Crystal, System, Functional, Remark, "Shortest interfacial C–Rh bond, adsorbate C to surface Rh [Å]", "Shortest interfacial O–Rh bond, adsorbate O to surface Rh [Å]", Internal C-H bond length of the adsorbate [Å], Internal C-O bond length of the adsorbate [Å]
HCO(ads) on CHC-precovered Rh(111) with a CHC areal density of 4.0 × 10^14 cm⁻², slab cell with a surface area of 1.01 nm², rev-vdW-DF2, the surface itself rearranges; the layer rearranges into a lower form than its reference, 2.10, 2.10, 1.11, 1.29